N in place of O at the 180° domain wall on (010) in polar orthorhombic (Pca21) Hf0.5Zr0.5O2, with the tetragonal pattern kept and the polar layers in register, cations ordered in planes that alternate along c, at -2% biaxial strain across the polar axis, charge -1, defect at (0.25, 0.75, 0.25) of the non-polar parent's cell, 3-fold O site, one defect per 53 Å² of wall by r²SCAN on r²SCAN+rVV10 geometries (remark: not checked against measurements; uncorrected for its images' field, which can attract the wall) → absolute difference in defect energy between the two domains 0.066 eV
aluminum substituted on the zirconium site at the 180° domain wall on (100) in ferroelectric Pca2_1 ZrO2, tetragonal order retained and polar layers in registry across the DW, defect charge -1, site (0, 0, 0) of the nonpolar reference cell, 1 defect/51 Å² of DW by PBEsol on r²SCAN+rVV10 geometries (remark: not checked against measurements; uncorrected for its images' field, which can attract the wall) → absolute difference in defect energy between the two domains 0.006 eV
Gd substituting for Hf paired with an O vacancy at the 180° domain wall on (100) in polar orthorhombic (Pca2₁) Hf0.5Zr0.5O2, wall reversing the tetragonal pattern but preserving polar-layer alignment, cations ordered in alternating c planes, one defect pair per 51 Å² of wall, overall charge +1, nonpolar parent-cell positions (0, 0, 0) and (0.25, -0.25, 0.25), oxygen site with 3-fold coordination by r²SCAN on r²SCAN+rVV10 geometries (remark: not checked against measurements; uncorrected for its images' field, which can attract the wall) → absolute difference in defect energy between the two domains 0.007 eV
Gd substituting for Hf paired with an O vacancy at the 180° domain wall on (100) in polar orthorhombic (Pca2₁) HfO2, reversed tetragonal distortion with in-register polar layers, q = +1, complex at (0, 0, 0) and (0.25, -0.25, 0.25) of the nonpolar parent cell, 3-coordinated O site, 51 Å² of wall per defect by r²SCAN on r²SCAN+rVV10 geometries (remark: not checked against measurements; uncorrected for its images' field, which can attract the wall) → absolute difference in defect energy between the two domains 0.014 eV
vacancy of O at the head-to-tail 90° domain wall on (011) in polar orthorhombic (Pca21) HfO2, a twin that exchanges b and c, by the operation (a,c,b), charge 0, defect at (0.25, 0.75, 0.25) of the non-polar parent's cell, O site 3-fold in one domain and 4-fold in the other, one defect per 74 Å² of wall by PBEsol on r²SCAN+rVV10 geometries (remark: not checked against measurements) → absolute difference in defect energy between the two domains 0.259 eV
yttrium substituted on the hafnium site at the 180° domain wall on (010) in ferroelectric Pca2_1 Hf0.5Zr0.5O2, tetragonal pattern retained, polar layers in registry, alternating cation planes along c, -1% biaxial strain perpendicular to the polar axis, charge state -1, defect at fractional (0, 0, 0) of the non-polar parent, 53 Å² of wall area per defect by HSE06 on r²SCAN+rVV10 geometries (remark: not checked against measurements; uncorrected for its images' field, which can attract the wall) → absolute difference in defect energy between the two domains 0.001 eV
Al in place of Hf at the 180° domain wall on (010) in polar orthorhombic (Pca21) HfO2, with the tetragonal pattern kept and the polar layers in register, at -2% biaxial strain across the polar axis, charge -1, defect at (0, 0, 0) of the non-polar parent's cell, one defect per 52 Å² of wall by PBEsol on r²SCAN+rVV10 geometries (remark: not checked against measurements; uncorrected for its images' field, which can attract the wall) → absolute difference in defect energy between the two domains 0.000 eV